Calculations on the Fe-vacancy pair (Fe_Ga–V_N) in α-gallium(III) nitride (charge 0, spin 2, about Cs symmetry, nucleus: Ga with 3 N at 1.94 to 1.96 Å, 3.05 Å from the atom with the most spin, mean of 2 alike) with HSE06 (remark: the isotropic part lacks core polarization) yield an isotropic hyperfine parameter a(⁶⁹Ga) of -3.43 MHz and a dipolar hyperfine coupling T(⁶⁹Ga) (A∥ = A_iso + 2T) of -0.20 MHz.